{"compound": "GeHg₂P₄Si", "space_group": "I4̄", "system": "gap: HSE06, wavelength: 589, thickness: 500", "method": "r²SCAN with independent particles and HSE06's gap, where absorption reaches 1 per μm", "E(α = 1 μm⁻¹) [eV]": 1.72}
{"compound": "quadruple perovskite Cu₃Fe₄NdO₁₂", "method": "r²SCAN+U with independent particles and r²SCAN+U's gap, where absorption reaches 1 per μm", "E(α = 1 μm⁻¹) [eV]": 1.04}
{"compound": "Ba₂Sb₂Sr", "space_group": "P2₁/c", "method": "an independent-particle absorption spectrum (r²SCAN+rVV10, shifted to G0W0's gap)", "remark": "by direct transitions alone, 0.08 eV above the indirect gap", "E(α = 1 μm⁻¹) [eV]": 2.18}
{"compound": "In2S3", "space_group": "R-3c", "method": "r²SCAN+rVV10 with independent particles and HSE06's gap, where absorption reaches 1 per μm", "remark": "by direct transitions alone, 0.48 eV above the indirect gap", "E(α = 1 μm⁻¹) [eV]": 1.97}
{"compound": "AsSe2", "space_group": "C2", "method": "r²SCAN with independent particles and HSE06's gap, where absorption reaches 1 per μm", "remark": "by direct transitions alone, 0.14 eV above the indirect gap", "E(α = 1 μm⁻¹) [eV]": 1.89}
{"compound": "Gd₂O₉W₂", "space_group": "P2₁/c", "method": "r²SCAN+U with independent particles and r²SCAN+U's gap, where absorption reaches 1 per μm", "E(α = 1 μm⁻¹) [eV]": 3.77}
{"compound": "orthorhombic CrO₃Y", "method": "r²SCAN with independent particles and HSE06's gap, where absorption reaches 1 per μm", "remark": "by direct transitions alone, 0.23 eV above the indirect gap", "E(α = 1 μm⁻¹) [eV]": 4.66}
{"compound": "In2SnTe", "space_group": "I-42d", "method": "r²SCAN with independent particles and HSE06's gap, where absorption reaches 1 per μm", "E(α = 1 μm⁻¹) [eV]": 0.64}